Q: What does r2SCAN+rVV10 give for I1 Sc1 Se1 [Pmmn]?
A: The mean Bader atomic volume of scandium is 10.8 Å^3, the mean Bader atomic volume of selenium is 33.7 Å^3 and the mean Bader atomic volume of iodine is 47.8 Å^3.